Simulation summary

LaNi3H6 in R-3m was studied in r2SCAN, where its crystallographic density Dx equals 6.45 g/cm³, its ΔE vs. competing phases equals 226 meV/atom, its atomisation energy per atom equals 3.38 eV/atom and its electronic density of states at the Fermi level N(EF) equals 0.30 per eV per atom. Within r2SCAN+rVV10, Ba2NiRhBr in P-6m2 is found to have a crystallographic density Dx of 6.03 g/cm³, a ΔE vs. competing phases of -34 meV/atom, an atomisation energy per atom of 4.24 eV/atom and an electronic density of states at the Fermi level N(EF) of 0.45 per eV per atom. La2Ni4GeP3 in P4mm was studied in r2SCAN, where its crystallographic density Dx equals 7.08 g/cm³, its ΔE vs. competing phases equals 34 meV/atom, its atomisation energy per atom equals 5.03 eV/atom and its electronic density of states at the Fermi level N(EF) equals 0.46 per eV per atom. Within PBEsol, Pt4SiH2 in P4/mmm is found to have a crystallographic density Dx of 14.34 g/cm³ and an electronic density of states at the Fermi level N(EF) of 0.34 per eV per atom. AuI2Cl in I4/mcm (NM calculation) was studied in r2SCAN+rVV10, where its crystallographic density Dx equals 5.74 g/cm³ and its atomisation energy per atom equals 2.16 eV/atom. K2Y2As2O in I4/mmm was studied in r2SCAN, where its crystallographic density Dx equals 3.81 g/cm³, its ΔE vs. competing phases equals 40 meV/atom and its atomisation energy per atom equals 4.40 eV/atom. ZrTiGe in P4/nmm was studied in r2SCAN, where its crystallographic density Dx equals 6.43 g/cm³, its atomisation energy per atom equals 5.58 eV/atom and its electronic density of states at the Fermi level N(EF) equals 0.447 per eV per atom. Within r2SCAN, LiCuAl2Si in P3m1 is found to have a crystallographic density Dx of 3.19 g/cm³, a ΔE vs. competing phases of 255 meV/atom, an atomisation energy per atom of 3.46 eV/atom and an electronic density of states at the Fermi level N(EF) of 0.27 per eV per atom. LaB2C6 in Pmmm was studied in r2SCAN, where its crystallographic density Dx equals 3.78 g/cm³, its ΔE vs. competing phases equals 122 meV/atom, its atomisation energy per atom equals 7.05 eV/atom and its electronic density of states at the Fermi level N(EF) equals 0.21 per eV per atom. hexagonal antiperovskite Ba3BiN was studied in r2SCAN+rVV10, where its crystallographic density Dx equals 6.30 g/cm³, its ΔE vs. competing phases equals -159 meV/atom and its atomisation energy per atom equals 3.89 eV/atom. MgP4 in P21/c was studied in r2SCAN, where its crystallographic density Dx equals 2.49 g/cm³, its ΔE vs. competing phases equals -111 meV/atom and its atomisation energy per atom equals 3.45 eV/atom. Experimentally, it has a density of 2.56 g/cm³ (CdP4 type, powder, directly measured density). Co3SiP5 in Pmn21 was studied in r2SCAN, where its crystallographic density Dx equals 5.14 g/cm³, its ΔE vs. competing phases equals 81 meV/atom, its atomisation energy per atom equals 4.40 eV/atom and its electronic density of states at the Fermi level N(EF) equals 0.33 per eV per atom. Within r2SCAN+D4, Hg2BO3 in P-1 is found to have a crystallographic density Dx of 7.88 g/cm³ and a ΔE vs. competing phases of 69 meV/atom. Within r2SCAN+rVV10, hexagonal Ag2O is found to have a crystallographic density Dx of 9.21 g/cm³, a ΔE vs. competing phases of 77 meV/atom, an atomisation energy per atom of 3.14 eV/atom and an electronic density of states at the Fermi level N(EF) of 0.47 per eV per atom. Experimentally, Ag2O (Pn-3m) has a cohesive energy of 849.32 kJ/mol (enthalpy of atomisation at 298 K). Experimentally, Ag2O (cubic, Pn-3m) has a density of 7.243 g/cm³ (298 K, X-ray density). Within PBEsol, Th2SnO2 in I4/mmm is found to have a crystallographic density Dx of 10.13 g/cm³ and an electronic density of states at the Fermi level N(EF) of 0.16 per eV per atom. BeSnB2O5 in P21/c was studied in r2SCAN, where its crystallographic density Dx equals 3.84 g/cm³ and its atomisation energy per atom equals 6.12 eV/atom. Within vdW-DF3-opt2, ZrO2 in Pbcn is found to have a crystallographic density Dx of 5.49 g/cm³ and a ΔE vs. competing phases of 47 meV/atom. In the lab, ZrO2 (monoclinic baddeleyite, P21/c) shows a density of 5850 kg/m³ (298 K). La2BePdO6 in R-3 was studied in r2SCAN, where its crystallographic density Dx equals 7.23 g/cm³, its ΔE vs. competing phases equals 96 meV/atom and its atomisation energy per atom equals 5.82 eV/atom. Within r2SCAN, Li8SnO6 in R-3 is found to have a crystallographic density Dx of 3.45 g/cm³, a ΔE vs. competing phases of -18 meV/atom and an atomisation energy per atom of 4.23 eV/atom. SnBrF in P4/nmm was studied in r2SCAN+rVV10, where its crystallographic density Dx equals 5.66 g/cm³, its ΔE vs. competing phases equals 37 meV/atom and its atomisation energy per atom equals 3.56 eV/atom. WTeSe in Pnma was studied in r2SCAN, where its crystallographic density Dx equals 8.68 g/cm³, its ΔE vs. competing phases equals 33 meV/atom and its atomisation energy per atom equals 4.59 eV/atom. Within r2SCAN, CaTiGeO5 in Cc is found to have a crystallographic density Dx of 4.12 g/cm³ and an atomisation energy per atom of 5.97 eV/atom. Within r2SCAN, VGaAl2 in I4/mmm is found to have a crystallographic density Dx of 5.03 g/cm³, a ΔE vs. competing phases of -8 meV/atom, an atomisation energy per atom of 3.98 eV/atom and an electronic density of states at the Fermi level N(EF) of 0.13 per eV per atom. ZnGa4O4(PO4)2 in I-4 was studied in r2SCAN, where its crystallographic density Dx equals 3.87 g/cm³ and its atomisation energy per atom equals 4.96 eV/atom. Within r2SCAN+rVV10, TlFe3Te3 in P21/m is found to have a crystallographic density Dx of 7.61 g/cm³, a ΔE vs. competing phases of 24 meV/atom, an atomisation energy per atom of 3.64 eV/atom and an electronic density of states at the Fermi level N(EF) of 0.62 per eV per atom. Within rev-vdW-DF2, BaAlSi in P-6m2 is found to have a crystallographic density Dx of 3.89 g/cm³ and an electronic density of states at the Fermi level N(EF) of 0.54 per eV per atom. Li7Si2 in P-6m2 was studied in r2SCAN, where its crystallographic density Dx equals 1.31 g/cm³, its ΔE vs. competing phases equals 26 meV/atom, its atomisation energy per atom equals 2.50 eV/atom and its electronic density of states at the Fermi level N(EF) equals 0.24 per eV per atom. Measurements on Li7Si2 (Pbam) find a density of 1.292 g/cm³. B5C2N5 in P3m1 was studied in r2SCAN, where its crystallographic density Dx equals 3.50 g/cm³, its ΔE vs. competing phases equals 141 meV/atom and its atomisation energy per atom equals 6.85 eV/atom. Li2SO4 in I4/m was studied in r2SCAN+rVV10, where its crystallographic density Dx equals 1.85 g/cm³, its ΔE vs. competing phases equals 52 meV/atom and its atomisation energy per atom equals 4.55 eV/atom. Experimentally, Li2SO4 (P21/c) has a density of 2.22 g/cm³ (given as specific gravity). MgSi2O5 in P2/c was studied in r2SCAN, where its crystallographic density Dx equals 2.30 g/cm³, its ΔE vs. competing phases equals 46 meV/atom and its atomisation energy per atom equals 6.16 eV/atom. Within r2SCAN, Ba2Zn2As2O in P-6m2 is found to have a crystallographic density Dx of 5.83 g/cm³, a ΔE vs. competing phases of 13 meV/atom and an atomisation energy per atom of 3.62 eV/atom. HfTaCAs in P-6m2 was studied in r2SCAN, where its crystallographic density Dx equals 12.47 g/cm³, its atomisation energy per atom equals 7.11 eV/atom and its electronic density of states at the Fermi level N(EF) equals 0.153 per eV per atom.